Simulation summary

Calculations on the reaction AlEt3 → AlEt2* + Et* (AlEt3 = triethylaluminium) at a full inhibitor layer of (dimethylamino)trimethylsilane (bound by SiMe3(NMe2) → SiC5H14N* + ½ H2; 2.0 per nm²) on bare Mo(110) (1.54 nm² cell) with r2SCAN+rVV10 (remark: the inhibitors move aside, over an unknown barrier) yield a partial charge of the reacting Mo atom at the transition state from Bader analysis of 0.03 e, a partial charge of the reacting Al atom at the transition state from Bader analysis of 1.71 e and a partial charge of the reacting C atom at the transition state from Bader analysis of -0.36 e.